Simulation summary

At the PBE level, a (110) slab of Al2CoRh (space group P4/mmm) (8.3-Å-thick slab) shows an average nearest-neighbor distance of 2.476 Å, a z_max − z_min of the slab's atomic positions of 6.354 Å and a smallest interatomic separation of 2.400 Å.
At the LDA level, a neutral Te vacancy (site 6 of 6) in a sheet of BiSb3Te6 (20-atom cell, from the pure elements) shows a defect formation energy of 1.31 eV.